First-principles data

transition-state theory on optB88-vdW//r2SCAN+rVV10 run on clean (0001) surface of ruthenium, reaction C2H5S* → C2H5* + S* at a full inhibitor layer of diethyl disulfide (bound by Et2S2 → 2 C2H5S*; 2.5 per nm²), 1.57 nm² of surface per supercell (remark: r2SCAN+rVV10 missed its lab check on layers' densities and losses; the products may lie far above their lowest places; with estimated vibrations) finished: base-10 logarithm of the reverse rate coefficient in s⁻¹ at 250 °C = 8.0
transition-state theory on rev-vdW-DF2//r2SCAN+rVV10 run on bare W(110), reaction AlEt3 → C6H14Al* + H* (by C-H scission; AlEt3 = triethylaluminium) at a full inhibitor layer of butanethiol (bound by BuSH → C4H9S* + ½ H2; 6.1 per nm²), less one molecule per cell,, 1.48 nm² cell, gas at 10 Pa (remark: not checked against measurements; from a constrained structure, not a true saddle; the inhibitors move aside, over an unknown barrier; the reference layer relaxed to a lower form; the top may be a constrained point on the way into the layer; with estimated vibrations) finished: base-10 logarithm of the reverse rate coefficient in s⁻¹ at 250 °C = 1.3, log10 of the fraction of impinging molecules that react at 250 °C = -15.5
transition-state theory on rev-vdW-DF2//r2SCAN+rVV10 run on clean TiN(100), reaction Mo(MeCp)(CO)2(NO) → O* + C8H7MoNO2* (Mo(MeCp)(CO)2(NO) = dicarbonyl(methylcyclopentadienyl)(nitrosyl)molybdenum) at a full inhibitor layer of aniline (bound by aniline → C6H6N* + ½ H2; 4.5 per nm²), less one molecule per cell,, 10 Pa gas pressure, 1.78 nm² cell (remark: not checked against measurements; from a constrained structure, not a true saddle; other bonds change too; the top may be a constrained point on the way into the layer; with estimated vibrations) finished: base-10 logarithm of the reverse rate coefficient in s⁻¹ at 250 °C = -11.9
transition-state theory on HSE06-D3(BJ)//r2SCAN+rVV10 run on a-SiO2 (4.1 OH/nm²), reaction [C8H17O3P]H* + MoO2Cl2 → [C8H17O3P]MoO2Cl* + HCl at a full inhibitor layer of octylphosphonic acid (bound by OctPO3H2 + OH* → PC8H18O3* + H2O; 4.1 per nm²), 10 Pa gas pressure, 1.45 nm² cell (remark: not checked against measurements; a chelated product may be lower; an unconfirmed saddle; one patch of a glass that a learned potential made; the slab has a lower form; with estimated vibrations) finished: base-10 logarithm of the reverse rate coefficient in s⁻¹ at 400 °C = 11.4